GaMe3 adsorbed on Ru(0001), with a full layer of H in fcc hollows (undissociated, 0.99 molecules/nm²) was studied in r2SCAN+rVV10, where its d_min(Ga_ads···Ru_surf), nonbonded equals 3.88 Å.